First-principles data

NiSnPF (space group P4/mmm), 8 GPa by DFT-HSE06 (remark: doubtful: the cells may be in different spin or electronic states, so their differences needn't come from the stated change) → largest local spin magnetic moment μ$_{spin}$ 0.862 μB
SiO$_2$ (space group P6$_2$22), +3% strain applied along the [1$\bar{1}$00] axis by DFT-PBEsol → E$_{strained}$ − E$_{unstrained}$ 4.609 meV atom⁻¹, stress along the uniaxial loading direction (positive for tension) 3.718 GPa